DFT results

1. 4.9 nm⁻² single-silanol α-cristobalite SiO2(101) modified by 1.2 nm⁻² HCl, recoil ejection of H2O from the surface, kick along the outward normal to the group H2O as a whole, which has 1 O-Si bond to the surface and whose O lies 1.40 Å below the highest atom, 1.63 nm² cell at 0 K, one trajectory after a recoil of 7.274 eV: r2SCAN molecular dynamics (remark: may be off, as the trajectory didn't conserve energy well) maximum retarding force on the recoiling H2O fragment 5.59 eV/Å, Δz of H2O at F_max 0.44 angstrom, polar ejection angle θ of H2O at the moment of escape 45 °, lateral KE of the ejected H2O as it comes clear 0.42 eV, internal kinetic energy E_kin,int of H2O on clearing the surface 0.08 eV, slab kinetic energy as H2O clears the surface 1.06 eV